Calculated properties

Task: estimate the HSE06 hybrid DFT result for L21 TiCu$_2$Al ([110] axis strained by +3%, remaining dimensions unchanged).
Answer: calculated energy gap 0.00 eV

Task: estimate the HSE06 hybrid DFT result for tetragonal HfPt$_2$ in I4/mmm.
Answer: lowest q = 0 optical phonon frequency ν$_{opt}$ (minus sign if imaginary) 89.49 1/cm

Q: What does AM05 give for NbP2 in C2/m (+3.6% uniaxial strain along [010])?
A: The strain energy is 14.02 meV/atom and the uniaxial stress σ (positive in tension) is 7.844 GPa.

Q: What does HSE06 hybrid DFT give for orthorhombic Zr$_2$NiAl in Pmm2?
A: The lowest q = 0 optical phonon frequency ν$_{opt}$ (minus sign if imaginary) is 79.19 1/cm.